Computed values

WGe2 (I4/mmm) (-0.5% biaxial strain in the (100) plane) was studied in DFT-PBE, where its density of states within about 0.2 eV of the Fermi energy equals 0.287 states/eV per atom, its average band velocity magnitude at EF equals 4.585 10⁵ m/s, its ΔE vs. the undeformed cell equals 0.879 meV atom⁻¹ and its average in-plane stress (tensile positive) equals -1.818 GPa.